chromium germanide (Cr$_{7}$Ge) [Pm$\bar{3}$]; TM; formation energy: 0.01 eV atom⁻¹
HgI [I4/mmm], -3% biaxial strain in the (001) plane; DD-r2SCANH; computed lowest direct band-gap energy E$_{dir}$: 2.724 eV